DFT results

Ra2WO5 [Pnma] by r²SCAN => net magnetic moment μ 0.0 μB/atom
Mo₂O₄(P₂O₇) [P2₁/m] by HSE06 => calculated minimum direct band gap 3.84 eV
La₂CoAlO₆ [R3̄] by r²SCAN+U => volume per atom 11 A^3/atom
YPt₂Pb [P6₃/mmc] by r²SCAN => ΔHf -0.9 eV/atom
AlAsO₄ [Cmmm] by r²SCAN+rVV10 => net magnetic moment μ 0.0 μB/atom
Ba5Ta2O10 [C2], compare: mixture by PBEsol against the same mixture => formation energy with respect to competing phases (PBEsol) 7 meV/atom
Nb₃Os₂CuSn₃(010) [Imm2] by r²SCAN => work function 4.4 eV
CsCl-type RuSi(110) [Pm3̄m] by r²SCAN+rVV10 => work function 5.0 eV
Zr2GeSb3 [Pmc21] by r²SCAN => net magnetic moment μ 0.0 μB/atom
LaNi₂Si₂ [P4/nmm] by r²SCAN+rVV10 => volume per atom 16 A^3/atom
Al2O3: α-Al2O3 with 1 C and 2 H added, structure 953a60 by our DFT code (PBEsol) => energy difference ΔE with respect to the starting configuration 0.17 eV
Ca2NiPd [Fm-3m] by r²SCAN+rVV10 => ΔHf -0.2 eV/atom
CsHf₃H₄Te₂(001) [P4/mmm] by r²SCAN+rVV10 => specific surface energy 0.3 J/m^2
Ti on 2-plane MgS on GaP(110) by PBEsol line-up and work functions (HSE06 valence edge cancels) => Fermi-level pinning slope S 0.27
K₃ScBr₆ [C2] by r²SCAN+rVV10 => ΔHf -1.9 eV/atom
Y2Ni2I [P-6m2] by r²SCAN+rVV10 => ΔHf -0.7 eV/atom
K₂WO₄ [C2/m] by r²SCAN => ρ 4.24 g/cm^3, energy relative to competing phases -105 meV/atom, cohesive energy per atom 5.38 eV/atom [experiment: density 4.208 g/cm³ (monoclinic)]
lanarkite-type Pb₂MoO₅, lead-site thallium by r²SCAN => room-temperature spectral width of the acceptor emission 0.59 eV, total Huang-Rhys (HR) factor of the defect centre 22.6
defect complex of a threefold-coordinated vacancy and an adjacent aluminum impurity in HfO₂ at Δμ(O) = −3 eV by VASP (PBEsol, Makov-Payne) => relaxation energy for the first trapped electron 1.03 eV, U_eff 0.276 eV, binding energy 1.27 eV
CsCaP [P6₃/mmc] by r²SCAN+rVV10 => volume per atom 37 A^3/atom
antimony in the (001) face of silicon at +0.5 percent strain with the hydrogen chemical potential set to Δμ = −0.28 eV by r²SCAN => surface free energy γs 0.603 J/m^2, Δμ at which the surface clears -1.07 eV, separation from the nearest phase boundary 0.11 eV, E_seg -1.39 eV
GeSi₃O₈ [P3₂21] by r²SCAN => ΔHf -2.7 eV/atom
double perovskite Sr₂AlTaO₆, neutral vacancy on the oxygen sublattice, O-rich limit by r²SCAN => E_form 7.1 eV
MOF-74(Mg) with 1 out of 6 Mg atoms replaced by Zn and Cl on the aromatic rings by r²SCAN-D4 => host–guest binding energy for PH₃ 77.8 kJ/mol, ρ 1.23 g/cm^3, maximum inscribed sphere diameter 9.55 Å, PLD 8.1 Å